DFT results

compound & space group & method & ⟨V_Bader⟩(Hf) [Å3] & ⟨V_Bader⟩(P) [Å3] & ⟨V_Bader⟩(Se) [Å3] \\
\hline
orthorhombic HfPSe & Immm & r²SCAN & 12.7 & 20.8 & 23.1 \\